Formula; Space group; Method; Result
RbHoSe2; R-3m, rhombohedral; PBE; "density 5.50 g/cm³; energy above competing phases -157 meV/atom"
TmNi4Be4; I4/mmm, tetragonal; PBE; "shear modulus 57.8 GPa; Young's modulus 152 GPa"
Na2Fe2MoO5; P-1, triclinic; r²SCAN+U; net magnetic moment 0.0 μB per atom
TaCo4P3; Imm2; r2SCAN; net magnetic moment 0.0 μB per atom
BaFe2OSe2; P4/mmm, tetragonal; r2SCAN; "density 5.92 g/cm³; energy above competing phases 112 meV/atom; cohesive energy 4.52 eV/atom"
Sr2Pd; Fm-3m; r2SCAN; calculated band gap 0.0 eV
Fe5Ti3O12; P1, triclinic; r²SCAN+U; formation energy -2.4 eV per atom
Cs3SeS2; P-62m, hexagonal; r2SCAN; volume 42 Å³ per atom